DFT results

IrCo$_2$ (001) in C2/m, 5.8 Å thin film
functional: PBEsol
mean nearest-neighbour (NN) spacing: 2.457 Å
z$_{max}$ − z$_{min}$ of the slab's atomic positions: 4.079 Å
shortest interatomic distance d$_{min}$: 2.432 Å

YZrZn$_2$ (110) in P4/mmm, 4.8 Å thin film
functional: HISS
E$_{vac}$ − E$_F$: 3.8 eV

Nb3V2N5 in Cm
functional: r2SCAN
volume per atom: 10 A^3/atom

CrCo$_7$ in P-6m2, neutral Co-site vacancy (V$_{Co}$) (site 2 of 3), Co-rich case, periodic cell with 24 atoms
functional: PBEsol
remark: doubtful
defect formation energy: 2.2 eV